Computed values

r²SCAN run on MgPt₂ (space group C2/m) finished: platinum 5d occupation number per atom = 9.2, centroid of the occupied Pt 5d PDOS (EF = 0) = -3.14 eV
r²SCAN run on HfZn2Ga (space group P4/mmm) finished: hafnium 5d occupation number per atom = 3.8, centroid of the occupied Hf 5d PDOS (EF = 0) = -2.23 eV, zinc 3d occupation number per atom = 9.9, centroid of the occupied Zn 3d PDOS (EF = 0) = -7.44 eV, gallium 4s occupation number per atom = 1.3, centroid of the occupied Ga 4s PDOS (EF = 0) = -6.80 eV
r2SCAN+U+rVV10 run on CoBr₂·6H₂O (space group C2/m) finished: bromine 4p occupation number per atom = 5.6, bromine 4p band centre (filled states only, valence band top at zero) = -0.95 eV
r2SCAN+U run on Mn₃O₂F₄ (space group P2₁/c) finished: manganese 3d occupation number per atom = 4.9, centroid of the occupied Mn 3d PDOS (EF = 0) = -4.00 eV, oxygen 2p occupation number per atom = 5.1, centroid of the occupied O 2p PDOS (EF = 0) = -3.86 eV, fluorine 2p occupation number per atom = 5.7, centroid of the occupied F 2p PDOS (EF = 0) = -5.80 eV
r²SCAN run on YbFeRhGe2 (space group I-4m2) finished: rhodium 4d occupation number per atom = 8.4, centroid of the occupied Rh 4d PDOS (EF = 0) = -3.00 eV, germanium 4s occupation number per atom = 1.3, centroid of the occupied Ge 4s PDOS (EF = 0) = -9.49 eV, germanium 4p occupation number per atom = 2.9, centroid of the occupied Ge 4p PDOS (EF = 0) = -3.58 eV
r²SCAN run on Rb₂RuBr₂F₄ (space group P1̄) finished: rubidium 4p occupation number per atom = 6.0, rubidium 4p band centre (filled states only, valence band top at zero) = -9.88 eV, ruthenium 4d occupation number per atom = 5.9, ruthenium 4d band centre (filled states only, valence band top at zero) = -3.65 eV, bromine 4p occupation number per atom = 5.4, bromine 4p band centre (filled states only, valence band top at zero) = -2.13 eV
r2SCAN+rVV10 run on C₉H₁₂O₅ (space group P1̄) finished: carbon 2p occupation number per atom = 2.6, carbon 2p band centre (filled states only, valence band top at zero) = -4.46 eV, hydrogen 1s occupation number per atom = 0.7, hydrogen 1s band centre (filled states only, valence band top at zero) = -4.78 eV, oxygen 2p occupation number per atom = 4.5, oxygen 2p band centre (filled states only, valence band top at zero) = -3.44 eV
r2SCAN+rVV10 run on SrCaCo (space group C2/m) finished: cobalt 3d occupation number per atom = 8.0, centroid of the occupied Co 3d PDOS (EF = 0) = -2.14 eV
r2SCAN+rVV10 run on C₈H₇IO₄ (space group Fdd2) finished: iodine 5p occupation number per atom = 4.9, iodine 5p band centre (filled states only, valence band top at zero) = -1.50 eV
r²SCAN run on Sr2RhPdZn (space group Imm2) finished: rhodium 4d occupation number per atom = 9.0, centroid of the occupied Rh 4d PDOS (EF = 0) = -1.71 eV, palladium 4d occupation number per atom = 9.6, centroid of the occupied Pd 4d PDOS (EF = 0) = -2.89 eV, zinc 3d occupation number per atom = 10, centroid of the occupied Zn 3d PDOS (EF = 0) = -7.17 eV
r²SCAN run on KIr(HF₂)F₄ (space group P1) finished: fluorine 2p occupation number per atom = 5.6, fluorine 2p band centre (filled states only, valence band top at zero) = -4.65 eV
r²SCAN run on WCrMnAl (space group F4̄3m) finished: tungsten 5d occupation number per atom = 4.9, centroid of the occupied W 5d PDOS (EF = 0) = -3.27 eV, chromium 3d occupation number per atom = 5.3, centroid of the occupied Cr 3d PDOS (EF = 0) = -2.33 eV, manganese 3d occupation number per atom = 5.9, centroid of the occupied Mn 3d PDOS (EF = 0) = -2.33 eV